Calculated properties

An ultrathin sheet of Mo3SSe4Te (Cm, No. 8) (1-layer) was studied in LDA, where its calculated direct band gap equals 1.530 eV.
Within GGA-PBE, a sheet of Ge2Sc2S5 (P-3m1) (1 layer) is found to have a calculated direct band gap of 1.021 eV.